DFT results

Pm2BiI2 (space group R-3m, #166) by r2SCAN -> phonon-limited resistivity at 300 K along the most conductive direction (r2SCAN) 34.39 μΩ cm
La3Rh9SiB5 (space group P-62m, #189) by r2SCAN -> phonon-limited resistivity at 300 K along the most conductive direction (r2SCAN) 14.03 μΩ cm, resistivity ratio of the least conductive to the most conductive direction at the r2SCAN level 5.25, phonon contribution to the resistivity at 77 K (Ziman formula, r2SCAN meta-GGA) 5.60 μΩ cm, phonon-limited (1/ρ)(dρ/dT) at T = 300 K from r2SCAN 0.367 % per K, r2SCAN Drude scattering time τ at 300 K 7.0 fs, unscreened plasma frequency ω_p from the r²SCAN functional 4.79 eV
SrCu9Al4 (space group I4/mcm, #140) by r2SCAN -> phonon-limited resistivity at 300 K along the most conductive direction (r2SCAN) 14.36 μΩ cm, resistivity ratio of the least conductive to the most conductive direction at the r2SCAN level 1.79, phonon contribution to the resistivity at 77 K (Ziman formula, r2SCAN meta-GGA) 2.97 μΩ cm, phonon-limited (1/ρ)(dρ/dT) at T = 300 K from r2SCAN 0.370 % per K, r2SCAN Drude scattering time τ at 300 K 12.0 fs, unscreened plasma frequency ω_p from the r²SCAN functional 4.48 eV
SmAgBi2 (space group P4/nmm, #129) by r2SCAN -> phonon-limited resistivity at 300 K along the most conductive direction (r2SCAN) 17.20 μΩ cm, resistivity ratio of the least conductive to the most conductive direction at the r2SCAN level 3.47, phonon contribution to the resistivity at 77 K (Ziman formula, r2SCAN meta-GGA) 4.93 μΩ cm, phonon-limited (1/ρ)(dρ/dT) at T = 300 K from r2SCAN 0.341 % per K, r2SCAN Drude scattering time τ at 300 K 9.4 fs, unscreened plasma frequency ω_p from the r²SCAN functional 4.80 eV